Calculated properties

near-interface Au–H complex (Au on the Si site) in Si4O5N2/Si(001), located in Si, interface 1 at a distance of 3.4 Å by DFT-HSE06 (remark: one site in one model; not checked against measurements) => passivation reaction energy referenced to molecular H2 (E_F at Si mid-gap, negative = exothermic) -0.15 eV